Simulation summary

Calculations on B on N's site in h-BN (P63/mmc) (at the measured lattice, charge +1, spin 1/2, about C1 symmetry, nucleus: B with 3 N at 1.44 to 1.47 Å, 4.14 Å from the atom with the most spin) with HSE (remark: the state is in doubt; in a test radical the isotropic part was over 25% off the all-electron value) yield an a_iso(¹¹B) of 8.12 MHz and an axial part b of the boron-11 hyperfine tensor (where A∥ = a + 2b) of 1.49 MHz.